Calculated properties

In the lab, Ga0.75Al0.25As (alloy, F-43m) shows a band gap of 1.81 eV (film, 300 K, direct, reflectivity). We ran HSE06@PBE on the (0 1 0) facet of ordered Ga$_{0.75}$Al$_{0.25}$As [Cm, #8] (6.1 Å film) and found that its calculated band gap is 0.9 eV.